First-principles data

a Ge dangling bond (backed by three Ge) with added F near the interface of SiO2 on Ge(001), 1.0 Å into the Ge from interface 2 | r2SCAN meta-GGA (remark: one site in one model; the site was built around H, so may be tight; a lower structure may be missing; not checked against measurements) | defect binding energy (positive if binding is favorable) relative to F_i placed 7.1 Å inside the Ge, with the Fermi energy at the VBM of Ge: 1.53 eV | BE vs. interstitial F at depth 7.1 Å in Ge (E<sub>F</sub> at Ge midgap, positive = bound): 1.27 eV | binding energy E<sub>b</sub> vs. F_i located 7.1 Å into the Ge (E<sub>F</sub> at the Ge CBM, positive = bound): 1.01 eV